Calculated properties

Formula & Space group & Case & Functional & Result \\
\hline
tetragonal Mo3Co & P4/mmm, No. 123 & - & PBEsol & density of states within about 0.2 eV of the Fermi energy 1.179 states/eV per atom; average v_F 3.455 10⁵ m/s; DOS spin polarization near E_F -15.38 %; maximum spin magnetic moment on a single atom 1.275 μ_B \\
cubic DyPtBi & F-43m, No. 216 & - & PBEsol & θ_D from elastic constants 198.7 K \\
orthorhombic ZrSiO4 & Cmmm, No. 65 & - & PBEsol & min. optical phonon freq. at Γ (imag. as negative) 133.7 cm⁻¹ \\
tetragonal BaCaTi2O6 & P4/mmm, No. 123 & - & r2SCAN+D3(BJ)-ATM & V/N 12 A^3/atom \\
tetragonal BaPbSn2O6 & I-42m, No. 121 & +3% equibiaxial strain in (001), other strain components zero & PBE & m_e* 0.61 m0 \\
Fe2Co3Ni3 & Fmmm & - & PBEsol & lattice parameter a 6.934 Å; b-axis lattice constant 6.974 Å; length of lattice vector c 7.003 Å; theoretical density 9.111 g/cm^3; mean distance to the closest neighbouring atom 2.459 Å \\
trigonal CuGaS2 & P3m1, No. 156 & (10-10)-plane biaxial strain: +1% & PBE & strain energy 1.457 meV per atom; average in-plane stress (tensile positive) 1.187 GPa \\
orthorhombic Fe2CoNi & Pmmm, No. 47 & uniaxially strained by -1% along [010] & PBEsol & density of states within about 0.2 eV of the Fermi energy 1.088 states/eV per atom; average v_F 2.793 10⁵ m/s; DOS spin polarization near E_F -42.37 %; maximum spin magnetic moment on a single atom 2.521 μ_B \\